defect chalcopyrite mercury gallium sulfide, point defect H<sub>i</sub>; r²SCAN, against HSE06's band edges; interstitial hydrogen donor depth E<sub>C</sub> − E<sub>D</sub> 0.05 eV; acceptor ionization energy ΔE<sub>A</sub> from the valence band edge 2.61 eV; deepest defect energy level (above the VBM or below the CBM, whichever is closer) 0.05 eV